Calculated properties

monoclinic HfO$_2$ in P2$_1$/c, #14, S-for-O substitution complexed with the O vacancy (S$_{O}$–V$_{O}$), charge -1, spin 1/2, on the O site with 3 Hf at a mean 2.08 Å and the O site with 3 Hf at a mean 2.08 Å, about C1 symmetry, nucleus: O with 4 Hf at 2.14 to 2.26 Å, 2.14 Å from the atom with the most spin
functional: HSE06
remark: this charge is never the stable one
¹⁷O HFC principal value A$_{ii}$ (lowest in magnitude): 2.94 MHz
¹⁷O A-tensor eigenvalue of intermediate magnitude: 4.76 MHz
largest-magnitude principal value of the ¹⁷O hyperfine tensor: -14.8 MHz
core-polarization contribution to the ¹⁷O isotropic hyperfine coupling constant: 3.37 MHz

monoclinic ZrO2 in P21/c, Ga on Zr's site next to Si on Zr's site, charge 0, spin 1/2, about C1 symmetry, nucleus: O with 4 Zr at 2.15 to 2.36 Å, 2.51 Å from the atom with the most spin
functional: HSE06
remark: a lower, rearranged state exists
¹⁷O HFC principal value A$_{ii}$ (lowest in magnitude): -6.48 MHz
¹⁷O A-tensor eigenvalue of intermediate magnitude: -6.61 MHz
largest-magnitude principal value of the ¹⁷O hyperfine tensor: -25.6 MHz
core-polarization contribution to the ¹⁷O isotropic hyperfine coupling constant: 5.08 MHz